Simulation summary

## C$_{16}$H$_{36}$Ag$_{2}$N$_{4}$O$_{5}$ (C2)
r2SCAN+rVV10 results
energy separation ΔE to the next valence band: 0.05 eV

## ordered In$_{0.5}$Al$_{0.5}$Se (P$\bar{1}$)
r2SCAN+rVV10 shifted to the HSE06 gap results
refractive index at 589 nm for light polarized at 5° to b: 3.14
index of refraction at 589 nm along a principal axis tilted 31° from a: 3.27
589 nm index of refraction with vibration direction nearly normal to (001): 3.33

## CuS$_{8}$Sc$_{5}$ (F$\bar{4}$3m)
r2SCAN results
B/G ratio: 2.85
longitudinal sound velocity v$_{L}$: 6.18 km/s
sound velocity v$_{T}$ (shear mode): 3.02 km/s
average speed of sound: 3.40 km/s
θ$_{Debye}$: 366 K
minimal lattice thermal conductivity (k$_{min}$): 0.89 W/m-K

## Cr$_{4}$TaV (F$\bar{4}$3m)
r2SCAN results
ε$_{2}$^inter(0.5 eV): 60
ε$_{2}$^inter(0.75 eV): 36
ε$_{2}$^inter(1 eV): 28
ε$_{2}$^inter(1.25 eV): 32
ε$_{2}$^inter(1.5 eV): 38
ε$_{2}$^inter(2 eV): 52

## Li2CeYSe4 (P2/m)
r2SCAN results
enthalpy of formation: -1.9 eV atom⁻¹

## HfTi3Rh2 (P4mm)
r2SCAN results
unscreened Drude ħω_p: 3.77 eV
lowest bare plasma energy over all polarisations: 3.11 eV
lowest plasmon frequency: 9.76 eV
α$_{s}$ (opaque sample): 40 %
T$_{vis}$ of a 10 nm film: 15 %
hyperbolic bandwidth: 0.00 eV

## CaS$_{6}$Y$_{4}$ (Cmcm)
r2SCAN results
unscreened Drude ħω_p: 2.88 eV
lowest bare plasma energy over all polarisations: 0.62 eV
lowest plasmon frequency: 1.75 eV
spectral width of the transmission window above the plasmon: 1.37 eV
−ε′/ε″ (633 nm): 0.14
α$_{s}$ (opaque sample): 61 %

## Co$_{2}$PdTi$_{3}$ (P4/mmm)
r2SCAN results
ε$_{2}$^inter(3 eV): 21
ε$_{2}$^inter(5 eV): 11

## augelite (Al$_{2}$H$_{3}$O$_{7}$P)
r2SCAN results
number of electrons in occupied 3p states per Al atom: 0.7
occupied Al 3p band centre relative to the VBM: -4.41 eV
number of electrons in occupied 1s states per H atom: 0.3
occupied H 1s band centre relative to the VBM: -6.19 eV
number of electrons in occupied 3p states per P atom: 1.1
occupied P 3p band centre relative to the VBM: -5.19 eV

## InPt$_{2}$Zr (Fm$\bar{3}$m)
r2SCAN results
average Bader volume per Pt atom: 22.0 Å^3
average Bader volume per Zr atom: 12.8 Å^3
average Bader volume per In atom: 15.6 Å^3

## AgCa$_{2}$Cu$_{3}$Ga$_{4}$ (P$\bar{4}$m2)
r2SCAN results
ε$_{2}$^inter(3 eV): 3.7
ε$_{2}$^inter(5 eV): 5.5

## CuPd$_{9}$Ti$_{2}$ (P4/mmm)
r2SCAN results
ω$_{p}$: 3.69 eV
rms band velocity at the Fermi level: 3.67 ×10⁵ m/s
ρλ: 15.2 ×10⁻¹⁶ Ω m²
plasma frequency along the direction where it is lowest: 2.38 eV
Drude plasma energy (maximum over directions): 4.20 eV
product of resistivity and electron mean free path along the most favourable axis: 12.5 ×10⁻¹⁶ Ω m²

## In$_{7}$La$_{3}$Pd$_{4}$ (C2/m)
r2SCAN results
bulk modulus: 82 GPa

## ordered Sr$_{0.2}$Ca$_{0.8}$Pd (P4/mmm)
r2SCAN results
average QTAIM charge of Sr: 1.28 e
average QTAIM charge of Ca: 1.34 e
average QTAIM charge of Pd: -1.33 e

## Ba$_{2}$HgS$_{5}$Th (Cmc2$_{1}$)
r2SCAN+rVV10 results
theoretical smallest same-k valence-to-conduction gap with SOC: 1.85 eV

## CaCl$_{4}$NaTl (Imma)
r2SCAN shifted to the HSE06 gap+SOC results
threshold energy for direct absorption of 1 per micrometer: 4.99 eV
theoretical onset–gap separation (E$_{onset}$ − E$_{gap}$): 0.16 eV
threshold energy for direct absorption of 10 per micrometer: 5.00 eV
α at 589 nm (direct transitions only): 0.00 per μm
ideal solar conversion efficiency of a 0.5 micron thick PV cell without phonon-assisted absorption: 0.0 %